fifth transition state in the aqueous cleavage of the Si-N bond of SiF3-N(SiH3)2 (a cluster model of silicon nitride) by water, 2 further explicit waters, in pure water, associative path; at this point: Si-N breaks | B3LYP-D4/C-PCM | Si(central)–N(leaving) bond length 2.340 angstrom | magnitude of the unstable-mode frequency 170 cm-1
a-HfO₂ (6.7 F/nm²), Cl atom (bonded to Mo; one of 2 alike) of intact adsorbed MoO2Cl2, coverage 0.84 × 10¹⁴ cm⁻² | PBEsol ΔSCF on r²SCAN+rVV10 geometries (remark: not checked against measurements; one small patch, and a learned potential made the glass; the surface is metastable, as it has a lower form; at best metastable, as a reacted form is lower; less sure, as electrons probably drifted into a level that the hole pulls down) | Cl 2p3/2 XPS chemical shift referenced to the Cl atom bonded to Mo in the free MoO₂Cl₂ molecule -0.68 eV
WSi₂ (tungsten disilicide) (I4/mmm, tetragonal), C at an interstitial site, energetically preferred site, C with 3 Si and 2 W neighbors | r2SCAN | minimum C-Si distance 1.83 angstrom | minimum C-W distance 2.01 angstrom | shortest distance from C to any Si site of the undistorted host lattice 1.63 angstrom
regular In-O bond near the interface of Al2O3 on In-terminated InP(001), 0.5 Å into the amorphous Al2O3 from interface 1, the upper cation-terminated (001) face of InP against Al2O3, total charge 0, reaction: In-O + H2 → In-H + H-O | RPBE + transition-state theory with a kT/h prefactor (remark: one path at one site in one model; the bonds that change differ from those named; may include a change elsewhere in the stack; not checked against measurements) | lg(kf/s⁻¹), ZPE-corrected, at 125 °C 10.6 | lg(kf/s⁻¹), ZPE-corrected, at 400 °C 11.7